## additional O atom in a-W4N, in one cell, at the highest saddle of the easiest endless path, with nearby atoms W 2.00, W 2.00, W 2.10, W 2.11 Å away, without zero-point energy
PBEsol on rescaled r2SCAN geometries results
remark: not checked against measurements; the glass itself settled at a site, which makes this unsure; a most stable site has a host atom moved to another place, and a lower one may have been missed; for H in metallic glasses such barriers are mostly above the measured ones; a learned potential made the glass
activation energy for diffusion: 2.18 eV